Simulation summary

Task: estimate the DD-r2SCANH with spin-orbit coupling result for aluminium arsenate (space group I-4, no. 82).
Answer: calculated band gap 9.59 eV

Q: What does HSE06 give for HfNb4O8 (space group Cmce, no. 64)?
A: The formation energy is -2.71 eV/atom.

Task: estimate the HSE06 result for In2AsP (space group Pmn21).
Answer: calculated band gap 0.80 eV

Q: What does r²SCAN give for trifluoroborane (space group Pm-3m, no. 221)?
A: The density is 3.40 g/cm³, the energy above competing phases is 911 meV/atom and the cohesive energy is 4.29 eV/atom.
In experiments on BF3 (phase not stated), the density is 1.87 g/cm³ (143 K, solid, relative density).